{"compound": "LiSnBr3", "space_group": "R3c, #161", "method": "r2SCAN+rVV10", "formation energy [eV per atom]": -1.17}
{"compound": "Li6Mg", "space_group": "R-3, #148", "method": "r2SCAN+rVV10", "formation energy [eV per atom]": -0.01}
{"compound": "CdZn4S5", "space_group": "P3m1, #156", "method": "r²SCAN", "formation energy [eV per atom]": -0.93}
{"compound": "RbCdGeAs2", "space_group": "P-1, #2", "method": "r2SCAN+rVV10", "formation energy [eV per atom]": -0.40}
{"compound": "Pb24MgSn8Te32", "space_group": "Cm, #8", "system": "non-spin-polarized", "method": "r2SCAN+rVV10", "formation energy [eV per atom]": -0.42}
{"compound": "inverse perovskite Ba3SiO", "method": "r2SCAN+rVV10", "formation energy [eV per atom]": -1.45}
{"compound": "CaScSb", "space_group": "I4/mmm, #139", "method": "GGA-PBEsol", "formation energy [eV per atom]": -0.88}
{"compound": "Ni4B3", "space_group": "C2/c, #15", "method": "r²SCAN", "formation energy [eV per atom]": -0.28, "experimental value": "Ni4B3 (orthorhombic, Pnma): formation enthalpy = -179.1 kJ/mol (298 K)"}
{"compound": "Sr4SnN4", "space_group": "P-1, #2", "method": "r2SCAN+rVV10", "formation energy [eV per atom]": -0.76}
{"compound": "CaRhO3", "space_group": "Cmcm", "method": "GGA-PBEsol", "formation energy [eV per atom]": -1.79}
{"compound": "MnFe8", "space_group": "I4/mmm, #139", "method": "r²SCAN", "formation energy [eV per atom]": 0.04}
{"compound": "W23Rh48Pt", "space_group": "Pm, #6", "system": "non-spin-polarized", "method": "r²SCAN", "formation energy [eV per atom]": -0.26}
{"compound": "Al3O3N", "space_group": "R-3m, #166", "method": "r²SCAN", "formation energy [eV per atom]": -2.77}
{"compound": "Ca3SnSe4", "space_group": "P4/mmm, #123", "method": "r2SCAN+rVV10", "formation energy [eV per atom]": -1.85}
{"compound": "SrAu5Zn", "space_group": "Imm2", "method": "r²SCAN", "formation energy [eV per atom]": -0.45}
{"compound": "Tb3Se2", "space_group": "R-3m", "method": "r2SCAN+rVV10", "formation energy [eV per atom]": -1.65}
{"compound": "Pd32C", "space_group": "P-43m, #215", "system": "non-spin-polarized", "method": "r²SCAN", "formation energy [eV per atom]": 0.04}
{"compound": "Ti2MoIr", "space_group": "Fm-3m, #225", "method": "DFT-LDA", "formation energy [eV per atom]": -0.66}
{"compound": "Sr23Ca8HoO32", "space_group": "P4/mmm, #123", "method": "r2SCAN0", "formation energy [eV per atom]": -2.98}
{"compound": "FeBe12", "space_group": "I4/mmm, #139", "method": "r²SCAN", "formation energy [eV per atom]": -0.01}
{"compound": "LiHf4Se8", "space_group": "R-3m", "method": "r2SCAN+rVV10", "formation energy [eV per atom]": -1.54}
{"compound": "Pd13Te2", "space_group": "P-1, #2", "method": "r²SCAN", "formation energy [eV per atom]": -0.15}
{"compound": "Zr3CuGa3", "space_group": "C2/m, #12", "method": "r²SCAN", "formation energy [eV per atom]": -0.62}
{"compound": "Zr9O2N4", "space_group": "C2/m, #12", "method": "GGA-PBEsol", "formation energy [eV per atom]": -1.80}